Computed values

monoclinic HfO2 (P21/c), (001) surface, 10.3 Å film by PBEsol => conduction band minimum below the vacuum level 3.45 eV [experiment: HfO2 (phase not stated): electron affinity 2.5 eV]